DFT results

formula & space group & method & result \\
\hline
Zn2Ge3O8 & C2/m & r2SCAN & electron–LO-phonon coupling constant α$_e$ 1.34; polaron binding energy E$_{pol}$ (electron) 99 meV; electron polaron effective mass 0.37 m_e; Fröhlich coupling constant α for holes 3.92; polaron binding energy E$_p$ (holes) 301 meV; average LO phonon energy 73 meV \\
K$_2$MgCl$_4$ & I4/mmm & r2SCAN+rVV10 and r2SCAN & electron–LO-phonon coupling constant α$_e$ 4.29; polaron binding energy E$_{pol}$ (electron) 116 meV; electron polaron effective mass 1.2 m_e; Fröhlich coupling constant α for holes 10.3; average LO phonon energy 25 meV \\